IrNi2Cu (Pmmm), (110) surface, 8.5 Å film | DFT (LDA) (remark: doubtful) | work function 5.5 eV
BeZnSTe (R3m), (11-20) surface, 7.8 Å film | PET-OMat-S+D3(BJ) (machine-learned potential) | surface formation energy 0.2 J/m²
FeNiP4 (P2/m), (110) surface, 7.5 Å film | DFT-PBEsol (remark: doubtful) | surface formation energy 1.1 J/m²
tantalum disilicide (001) surface (I4/mmm), 16.3 Å thick film | PET-OMAD-S (machine-learned potential) | surface formation energy 2.1 J/m²
NbWS4 (Pmmn) | PET-MAD-S 1.6 (machine-learned potential) (remark: doubtful: it includes the strain energy of another functional's geometry) | formation energy -1.1 eV atom⁻¹
HfSSe (P3m1) | DFT-PBEsol | theoretical Eg (direct) 1.564 eV
PbGeC2 (P3m1), neutral Pb vacancy (V_Pb) (site 1 of 2), 32-atom supercell, referenced to the pure elements | RPBE (remark: doubtful: it includes the strain energy of another functional's geometry) | energy of formation 3.3 eV
β-Si3N4 (P63/m), C substituting for N (site 1 of 2), 1 in 24 | DFT-r2SCAN | theoretical largest Eg near the Fermi energy 2.785 eV | theoretical E_LUMO − E_HOMO 1.680 eV; vs lab value: undoped Si3N4 (amorphous): band gap = 5.0 eV (approximate value)